zinc-blende InP [F-43m], P on In's site, charge +1, spin 1/2, about C3v symmetry, nucleus: In with 4 P at 2.55 to 2.57 Å, 2.57 Å from the atom with the most spin, mean of 3 alike
functional: DD-PBE0 on HSE06 geometries
remark: its structure isn't quite that of the measured centre
local spin population from Voronoi analysis: 0.018 electrons

Q³ α-cristobalite SiO2(101) surface (4.9 SiOH nm⁻²), band of the bend of OH bonded to Si (mixed with the Si-O stretch of OH bonded to Si; motion of the slab's own bonds; 2 modes per cell) at the reacting site after the step O-MoOCl3* + H → O-MoOCl2* + HCl (earlier: MoOCl4 binds at O-H and loses Cl as HCl), computational cell 1.6 nm² in area
functional: PBEsol
remark: not checked against measurements; the product may have lower forms
IR band intensity per simulation cell (electric field along the surface normal): 230 km/mol

atomic nitrogen occupying a subsurface interstice of the stepped Ru(10-15) facet, N coverage 9.9 atoms/nm² (10 per cell), most weakly bound atom at its most stable subsurface site within 2.15 Å of the surface, the rest staying adsorbed
functional: rev-vdW-DF2
ν_min(N) (lowest of 3 modes, fixed host): 552 cm-1
intermediate frequency among the three frozen-host vibrational modes of the nitrogen atom: 589 cm-1
vibrational wavenumber of N in the frozen host (highest of its three modes): 745 cm-1

the gas-phase ligand exchange Co(acac)2 + Si2H6 → CoH(acac) + CH3C(O)CHC(CH3)OSiH2SiH3, acac: acetylacetonate
functional: PW6B95-D3(BJ)//ωB97X-D3(BJ)
remark: not checked against measurements; the saddle lies below the separated products
H(TS) − H(separated reactants) at 298 K on the quartet path: 69.6 kJ mol⁻¹

amorphous Al2O3 surface at a coverage of 7.2 OH per nm², C atom (bonded to 3 H and C; one of 3 alike) of intact adsorbed (3-aminopropyl)triethoxysilane, areal coverage of 0.45 per square nanometer
functional: HSE06 ΔSCF on r2SCAN+rVV10 geometries
remark: not checked against measurements; one small patch, and a learned potential made the glass; the surface is metastable, as it has a lower form
core-level C 1s binding-energy shift (relative to C bonded to 3 H and C in gaseous APTES): 0.03 eV

wurtzite AlN [P63mc], O on N's site next to Zr on Al's site, charge -2, C1 symmetry
functional: HSE06 at r2SCAN's lattice
average distance between the defect O atom and 2 neighboring Al atoms: 1.821 Å

single W adatom on the Cu(100) surface alloy with 25 at.% Ge in the outermost layer
functional: r2SCAN+rVV10
remark: not checked against measurements; the adatom is metastable, as it's lower once it enters or rearranges the surface; it may sink or react before it hops; a lower route may have been missed; functionals disagree on its spin; the added element's arrangement is assumed
lowest hopping diffusion barrier: 0.743 eV
exchange diffusion barrier with a surface atom: 0.190 eV

nitrogen diffusion toward the stepped Mo(321) surface from below, least tightly bound of 6 adsorbed N per cell (10.8 per nm²), returning to its most stable surface site from its most stable site up to 2.15 Å below, with the others kept on the surface
functional: BEEF-vdW on rescaled rev-vdW-DF2 geometries
remark: not checked against measurements; metastable, as a structure with another adatom moved lies lower; a whole plane shifted sideways, so it may depend on the slab's size
overall energy barrier without zero-point correction: 1.25 eV

amorphous InGaZnO_x (In/Ga/Zn molar ratio 3/1/1), H atom (of a hydroxyl; nearest O at 1.031 and 1.44 Å; its O has Zn at 2.01 Å (which has 4 O), Zn at 2.13 Å (4 O), In at 2.28 Å (5 O)) at interstitial H (charge -1; as a hydroxyl; nearest metals Zn at 2.3 Å, In at 2.5 Å, Zn at 2.5 Å, In at 2.7 Å and In at 3.0 Å)
functional: r2SCAN
remark: such values missed their lab check, which had only other elements; a learned potential made the glass; metals trap two of the electrons, and in HSE06 such forms are almost never as stable as charge +1
²H NMR quadrupolar coupling parameter C_Q: 0.134 MHz
electric field gradient asymmetry parameter: 0.12

bulk GaSb (F-43m) in which Ge substitutes for 6.25% of the Ga (N_Ge = 1.1×10²¹ cm⁻³), neutral dopants in a periodic supercell, lattice constants fixed at the undoped r2SCAN+rVV10 values, without SOC
functional: LAK on r2SCAN geometries
remark: not checked against measurements
spectral weight of the unfolded band at the Fermi surface: 54 %
Ge-projected weight of the band at EF: 14 %
contribution of the replaced host atom to the band at the Fermi surface before doping: 2.9 %

amorphous In-Ga-Zn oxide (In:Ga:Zn = 5:1:3), O atom (bonded to 2 Ga and 2 Zn at 1.88 to 2.04 Å), defect-free, quenched sample 6
functional: r2SCAN
remark: such values missed their lab check; a learned potential made the glass
¹⁷O C_Q: 1.65 MHz
electric field gradient asymmetry parameter: 0.34

NH3 adsorbate on Rh(211) precovered with acetylacetonate (acac) at an areal density of 1.7 nm⁻², 1.78 nm² cell, acac: acetylacetonate
functional: optB88-vdW//rev-vdW-DF2
remark: the same calculation in rev-vdW-DF2 missed its lab check on clean surfaces; the clean surface's cell may differ in width
coverage-induced change in adsorption energy from the clean surface (positive if weaker): -0.17 eV

MoP [P-6m2], dissolved Ir, rich limits set by the pure elements or spontaneous vacancies, ignoring other compounds
functional: RPBE on r2SCAN geometries
remark: not checked against measurements
activation energy for interstitial diffusion at equilibrium under Mo-rich conditions, referenced to the most stable site: 5.48 eV
activation energy for interstitial diffusion at equilibrium under P-rich conditions, referenced to the most stable site: 6.73 eV

O dangling bond (backed by two Hf) with F in place of the O near the interface of amorphous HfO2 on monolayer WSe2, distance from interface 2 into the amorphous HfO2: 1.0 Å
functional: r2SCAN+rVV10
remark: one site in one model; not checked against measurements
passivation reaction energy (negative if exothermic) exchanging atoms with F2 molecules and O2 molecules (Fermi level at mid-gap of monolayer WSe2): -1.37 eV

*SiCl2I → *SiCl2 + *I on the Co/Si-terminated CoSi2(110) facet
functional: harmonic transition-state theory on RPBE//rev-vdW-DF2
lg(k_fwd/s⁻¹) at 200 °C: 11.3
lg(k_fwd/s⁻¹) at 300 °C: 11.5
lg(k_fwd/s⁻¹) at 400 °C: 11.7
log10 of the reverse reaction rate per site in s⁻¹ at unit coverages and 300 °C: 11.6

diamond cubic Si [No. 227], As_Si–Zn_Si center, spin magnetic moments of 1 and 0 μB in charge states 0 and -1, respectively
functional: DD-r2SCAN
remark: such values missed their lab check
relaxation energy in charge state 0, from the equilibrium geometry of charge state -1: 0.08 eV
electron–phonon coupling strength (Huang–Rhys factor) in charge state 0, from the geometry of charge state -1: 3.6
effective phonon energy ħΩ in charge state 0, along the 0/-1 configuration coordinate: 23 meV
relaxation energy in charge state -1, from the equilibrium geometry of charge state 0: 0.13 eV
electron–phonon coupling strength (Huang–Rhys factor) in charge state -1, from the geometry of charge state 0: 4.8
effective phonon energy ħΩ in charge state -1, along the 0/-1 configuration coordinate: 27 meV

NbN [P-6m2], Ag migration by the vacancy mechanism, on N's site, paired with a vacancy of N
functional: r2SCAN
remark: this method missed its lab check; an upper bound
activation energy for diffusion with a frozen-in vacancy concentration: 2.38 eV

clean anatase TiO2(101) surface, ordered monolayer of the carboxylic acid C12H24O3 (R-COOH → RCOO* + H*, R = 11-hydroxyundecyl, H* on a surface anion)
functional: optB88-vdW on rev-vdW-DF2 geometries
remark: not checked against measurements; a small difference, which magnifies errors
energy change per molecule added on taking the packing density from 2.58 to 3.45 per nm² (negative if energy is released): -2.5 eV
energy change per molecule added on taking the packing density from 3.45 to 5.17 per nm² (negative if energy is released): -2.9 eV

InGaZnO4 in the amorphous state, O atom (neighbours Ga at 1.88 Å (which has 3 O), Zn at 1.97 Å (4 O), Zn at 2.03 Å (5 O), In at 2.20 Å (5 O); 3.29 Å from the defect) at an O vacancy holding one H (charge 0; as H on metal; the missing O was bonded to 1 In, 1 Ga and 2 Zn; nearest metals Zn at 2.0 Å, Zn at 2.0 Å, Ga at 2.5 Å, In at 2.6 Å and Ga at 3.3 Å)
functional: HSE06 on r2SCAN geometries
remark: not checked against measurements; a learned potential made the glass; this form is never the stable one in HSE06
isotropic hyperfine interaction constant of the ¹⁷O nucleus: -56.8 MHz
smallest-magnitude principal value of the ¹⁷O hyperfine tensor: -46.8 MHz
¹⁷O hyperfine principal value (intermediate in magnitude): -46.9 MHz
¹⁷O hyperfine tensor eigenvalue of greatest magnitude: -76.7 MHz

Si2N2O [No. 36], C_N–V_O center, ground-state structure at each charge state q
functional: DD-r2SCAN
remark: the supercell may bias an open shell's anisotropy; not checked against measurements
slope of the defect formation energy versus biaxial strain in the (001) plane (tensile positive) for charge state 0: 174 meV/%
strain coefficient of the formation energy for uniaxial stress along [100], tension positive, charge state q = 0: 153 meV/%

ZrSi2 [No. 63], Ti diffusion by exchange with a vacancy, on Zr's site, paired with a Zr vacancy, axes c < a < b
functional: r2SCAN
QTAIM (Bader) net atomic charge of Ti at the saddle point: 1.04 e
magnetic moment of Ti at the transition state: 0 μ_B
relaxation volume at the saddle point: 13.1 Å³
shortest Ti-Si interatomic distance at the saddle point: 2.30 Å
shortest Ti-Zr interatomic distance at the saddle point: 2.97 Å

gaseous HfCpCl2, name: dichloro(cyclopentadienyl)hafnium
functional: G0W0@ωB97X-D3(BJ)//ωB97X-D3(BJ)
remark: not checked against measurements
binding energy of occupied level 7, counted from the highest, with levels of like energy grouped: 13.9 eV
binding energy of occupied level 8, counted from the highest, with levels of like energy grouped: 14.3 eV
binding energy of occupied level 9, counted from the highest, with levels of like energy grouped: 14.5 eV
binding energy of occupied level 10, counted from the highest, with levels of like energy grouped: 18.3 eV
binding energy of occupied level 11, counted from the highest, with levels of like energy grouped: 18.7 eV
binding energy of occupied level 12, counted from the highest, with levels of like energy grouped: 23.3 eV

amorphous GaZnO_x (Ga/Zn = 1/5), Zn atom (bonded to 4 O; 2.57 Å from the defect) at interstitial H (charge -1; as a hydroxyl; nearest metals Zn at 2.3 Å, Zn at 2.3 Å, Zn at 2.4 Å, Zn at 2.6 Å and Zn at 2.9 Å)
functional: HSE06 on r2SCAN geometries
remark: such values missed their lab check; a learned potential made the glass; it may ionize in a larger cell; metals trap two of the electrons, and in HSE06 such forms are almost never as stable as charge +1; includes a lasting rearrangement of the glass
electric quadrupole interaction constant C_Q(⁶⁷Zn): 11.5 MHz

bare cubic TaN(100), distorted, I atom (bonded to Si, and to Ta of the surface; one of 2 alike) of intact adsorbed SiH2I2, coverage 0.65 per nm²
functional: r2SCAN ΔSCF on r2SCAN+rVV10 geometries
remark: not checked against measurements; the thin slab distorts; the surface is metastable, as it has a lower form; the slab is probably too thin, so it may be 0.4 eV off; at best metastable, as a reacted form is lower
I 3d5/2 BE shift (after adding the work function of the surface without adsorbates, reference: I attached to Si in SiH2I2 vapor): -2.96 eV
I 3d5/2 BE shift, initial-state part (adsorbate-free surface WF added, reference: I bonded to Si in gas-phase SiH2I2): -0.74 eV
electronic relaxation part of the work-function-corrected iodine 3d5/2 XPS shift vs. I attached to Si in SiH2I2 vapour (Φ of the adsorbate-free surface added): -2.22 eV

pristine GaN(10-10), surface Ga atom (bonded to 3 N, and to O of the adsorbate; 0.1 Å above the adsorbate-free surface's top heavy atom) beside reacted H2O (split into OH (on Ga) and H (on N)), areal coverage of 1.01 per square nanometer
functional: HSE06 ΔSCF on r2SCAN+rVV10 geometries
remark: its lab check passed, but had no case like this; its calibration, in a metal, may not carry over; other products may be lower
Ga 2p3/2 binding energy (referenced to the vacuum level of the adsorbate-free surface, calibrated to one measured line): 1121.70 eV

substitutional iron (Fe_In) with additional hydrogen near the a-HfO2/a-In2O3 heterointerface, distance from interface 1 into the amorphous In2O3: 3.0 Å
functional: HSE06
remark: one site in one model; the glass itself may hold the carrier; includes a wider rearrangement of the stack; involves a charge at which the stack's own anions bond to each other; not checked against measurements
trap energy ET − EV for the +4/+3 transition, with respect to the a-In2O3 valence band: 1.19 eV
trap energy ET − EV for the +4/+2 transition, with respect to the a-In2O3 valence band: 1.41 eV
trap energy ET − EV for the +3/+1 transition, with respect to the a-In2O3 valence band: 1.41 eV

Ru(acac)3 adsorbed on Al-terminated RuAl(100) precovered with 14.9 Al per nm², 1.61 nm² cell, acac: acetylacetonate
functional: r2SCAN+rVV10//rev-vdW-DF2
remark: the same calculation in rev-vdW-DF2 missed its lab check on clean surfaces; the layer is metastable; it binds differently on the clean surface
coverage-induced change in adsorption energy from the clean surface (positive if weaker): -0.66 eV

zinc blende SiGe [No. 216], C_Si–H_i center, atomically ordered alloy, net magnetization 0 μB/cell (q = +1), 1 μB/cell (q = 0)
functional: DD-r2SCAN + one-dimensional multiphonon theory with HSE06 coupling
remark: the same atoms are lower as another defect; such values missed their lab check badly, and real capture can be far faster
direct multiphonon-emission cross section for valence-band hole capture at 300 K, q = 0: 3.1e-15 cm²

the aqueous cleavage of the Ge-H bond of Ge(SiH3)3-H (a cluster model of SiGe) by F⁻ with NH4⁺, 3 further explicit waters, etchant at 1 mol/L, its parts already together, direct path with no adduct
functional: ωB97M-V/SMD//B3LYP-D4
remark: this method missed its lab check
relative electronic energy of the pre-reactive complex (separated reactants set to zero): -25.8 kJ mol⁻¹
electronic energy of the transition state relative to the separated reactants (Ge-F forms, Ge-H breaks and H transfer): 108.7 kJ/mol
product complex (PC) electronic energy relative to infinitely separated reactants: 20.3 kJ mol⁻¹

wurtzite ZnO containing 16.7 at.% manganese relative to total cations, zero stress, single Zn40Mn8O48 SQS, homogeneous polarization switching via the nonpolar h-BN-like phase
functional: r2SCAN
remark: not checked against measurements; a structure has almost no gap, so the k-mesh may be too coarse; an electronic state is unsure; sensitive to the k-mesh or electronic state
polarisation switching barrier: 100.5 meV per formula unit
energy difference between the reversed and initial states at fixed dopant positions: 0.0 meV per formula unit

polar orthorhombic (Pca21) HfO2 with La on 6.25% of the cation sites and V on 6.25% of the cation sites, stress-free, one quasi-random Hf28La2V2O64 cell, lowest unconstrained path found for polarization reversal in 32 formula units
functional: LDA
remark: not checked against measurements; the path passes a structure below both polar states
polarisation switching barrier: 8.5 meV per formula unit

a free-standing (100) film of 6 cation layers cut from β (C2/m) Ga2O3, indexed on a 12.2 × 3.0 × 5.8 Å cell, 2×1 cell, bare, doped with 1 Mg for Ga and 1 interstitial H per 35 Å² cell, dopants in the middle layers
functional: r2SCAN+rVV10
remark: not checked against measurements
solution energy (taking up rock-salt MgO and H2O and giving off β-Ga2O3): -0.094 eV per Mg
absolute change in vacuum-level offset upon doping: 0.17 eV